Simulation summary

Compound, Theory, Energy above hull [meV/atom], Cohesive energy [eV/atom], Density [g/cm³], Formation energy with spin-orbit coupling [eV/atom]
full-Heusler Ba₂HgSn, r2SCAN, 0.0, 2.70, 6.55, -0.762